Computed values

When Zr substituting for Ti in Ti2ZnSn (space group I4/mmm) (1 in 18) is calculated with TM (remark: doubtful: it includes the strain energy of another functional's geometry), the substitution energy is -0.02 eV.

When NaFeSO4F (space group P-1) is calculated with DFT (PBEsol), the computed widest gap near the Fermi level is 1.481 eV and the computed gap between filled and empty levels is 0.293 eV.

We ran r2SCAN meta-GGA on Sc5Ru4Rh(110) surface (space group P4/mmm) (d_slab = 6.7 Å) and found that its density of states within about 0.2 eV of the Fermi level is 0.940 states/eV per atom.

We ran PBEsol+D3(BJ) on the (010) surface of CsAgSe4 (space group P212121) (8.9 Å film) (remark: doubtful: the cell's symmetry or starting geometry may have kept it from a lower structure) and found that its electron affinity is 3.67 eV.

When Pd2Au2Bi(100) surface (space group P4/mbm) (d_slab = 14.5 Å) is calculated with DFT (PBEsol), the density of states within about 0.2 eV of the Fermi level is 0.522 states/eV per atom.

When a Te-on-S substitution (TeS) in GaPSSe3 (space group P1) (1/6 substitution) is calculated with r2SCAN+D4, the computed widest gap near the Fermi level is 1.624 eV and the computed gap between filled and empty levels is 1.624 eV.

We ran HSE06 hybrid DFT on Rh2Co3Ni(11-20) surface (space group P3m1) (d_slab = 7.7 Å) (remark: doubtful: it includes the strain energy of another functional's geometry) and found that its surface energy is 1.87 J/m2.

We ran DFT-LDA on an In-on-Ir substitution (InIr) in Sc2IrAg (space group P4/mmm) (1/8 substitution) and found that its density of states within about 0.4 eV of the Fermi level is 0.682 states/eV per atom.

When PdGa3 (space group Cmcm) is calculated with optB88-vdW, the computed band gap is 0.00 eV.

We ran MS-B86bl on Sb substituting for Si in Ni3Si (space group Pm-3m) (1 in 8) and found that its substitution energy is 1.52 eV.

When a (110)-oriented film of Hf2MnRh (ca. 9 Å thick, outermost manganese exchanged for iron) is calculated with DFT (PBEsol), the mean distance to the nearest neighbour is 2.643 Å, the height between the outermost atoms is 6.754 Å and the distance from a replaced site to the nearest atom of the rest of the film is 2.542 Å.

When the neutral Zr self-interstitial (Zr_{i}) in ZrBi (space group P2_13) (32-atom host supercell, Zr-rich regime) is calculated with DFT-LDA, the formation energy is 4.33 eV.

When a Se-on-Zn substitution (SeZn) in spinel ZnGa2O4 (1/4 substitution) is calculated with r2SCAN meta-GGA, the substitution energy is 5.59 eV.

We ran HSE06 hybrid DFT on In substituting for Sn in MnZnSnO4 (space group Imma) (1 in 4) and found that its density of states within about 0.4 eV of the Fermi level is 0.003 states/eV per atom, its net spin moment of the cell is 1 μB and its largest spin moment on one atom is 4.402 μB.

We ran HSE06 hybrid DFT on Nb5SnGe2 (space group Fmmm) and found that its density of states within about 0.4 eV of the Fermi level is 0.348 states/eV per atom.

When a Hf-on-Sc substitution (HfSc) (site 1 of 2) in YSc2N3 (space group Pmmn) (1/8 substitution) is calculated with PET-OMAD-S+D3(BJ) (machine-learned potential), the substitution energy is -0.60 eV.

We ran HSE06 hybrid DFT on MgInBi (space group Pnma) (remark: doubtful: it includes the strain energy of another functional's geometry) and found that its formation energy is -0.15 eV/atom.

When an As-on-Sb substitution (AsSb) (site 3 of 3) in ordered In0.6Ga0.4Sb (space group F222) (1/15 substitution) is calculated with B3LYP, the computed widest gap near the Fermi level is 0.350 eV and the computed gap between filled and empty levels is 0.350 eV.

We ran SG4 on HfTiGe (space group P-62m) (remark: doubtful: it includes the strain energy of another functional's geometry) and found that its formation energy is -0.80 eV/atom.

When GaSn2Sb (space group I-42d) is calculated with MACE-MPA-0 (machine-learned potential), the elastic constant C44 is 14.88 GPa, the Poisson's ratio (Hill average) is 0.379, the Vickers hardness (empirical estimate) is 1.721 GPa, the longitudinal speed of sound in a polycrystal is 3.272 km/s, the transverse speed of sound in a polycrystal is 1.447 km/s and the elastic Debye temperature is 152.0 K.

We ran r2SCAN meta-GGA on TiIrP(10-10) surface (space group P-62m) (d_slab = 21.5 Å) and found that its work function is 4.04 eV.

When AuInTe2 (space group Pccm) is calculated with PBEsol+D4 (remark: doubtful: it relaxed to a cell whose proportions differ from the given one's by over 8%; without LO-TO splitting), the highest zone-center phonon is 199 cm-1.

We ran r2SCAN meta-GGA on La5Ge2Te (space group Fmmm) and found that its lattice constant a is 11.82 Å, its lattice constant b is 11.82 Å and its lattice constant c is 14.06 Å.

We ran r2SCAN meta-GGA on the (11-20) surface of HfZrCTe (space group P-3m1) (7.0 Å film) and found that its surface energy is 1.66 J/m2.

When a neutral Cu interstitial (Cu_{i}) in Pb7Bi4Se13 (space group P-1) (48 atoms per supercell, pure elements as reference) is calculated with r2SCAN+rVV10 (remark: doubtful: it includes the strain energy of another functional's geometry), the formation energy is 1.05 eV.

We ran PET-OMat-S (machine-learned potential) on VRu3(111) surface (space group Pm-3m) (d_slab = 10.8 Å) and found that its surface energy is 2.12 J/m2.

We ran DFT (PBEsol) on Ir3Sn4 (space group P-1) and found that its density of states within about 0.4 eV of the Fermi level is 0.537 states/eV per atom.

We ran DFT (PBEsol) on a Co-on-Mn substitution (CoMn) in MnPd5S (space group P4/mmm) (1/4 substitution) and found that its density of states within about 0.4 eV of the Fermi level is 0.573 states/eV per atom, its spin polarisation near the Fermi level is -11.81 %, its net spin moment of the cell is 17.22 μB and its largest spin moment on one atom is 4.137 μB.

When a neutral I-site vacancy (VI) (site 1 of 2) in Na2TlBiI6 (space group R3) (30 atoms per supercell) is calculated with HSE06 hybrid DFT, the computed widest gap near the Fermi level is 1.500 eV, the computed gap between filled and empty levels is 1.500 eV, the net spin moment of the cell is 1 μB and the largest spin moment on one atom is 0.418 μB.

We ran SevenNet-0 (machine-learned potential) on Nb9AlB17 (space group C2/m) (dopants on nearby sites) and found that its interaction energy of the pair (negative for attraction) is 0.222 eV.

We ran mBEEF on Ag2In3 (space group P4/mbm) (remark: doubtful: it includes the strain energy of another functional's geometry) and found that its formation energy is 0.03 eV/atom.

When an As-on-S substitution (AsS) in CsAcS2 (space group R-3m) (1/14 substitution) is calculated with PET-OMat-S (machine-learned potential), the substitution energy is 3.07 eV.